Computed values

DFT-LDA predicts that Al3PAs2 [No. 44] (on the lattice of Ga3PAs2) (remark: doubtful) has an effective mass of electrons of 0.33 m_e.
GGA-PBE predicts that cubic BaTiO3 [No. 221] (+4.5% uniaxial strain along [001]) has an effective mass of electrons of 0.60 m_e. Experimentally, unstrained BaTiO3 (P4mm) has an electron mass of 6.5 m_e.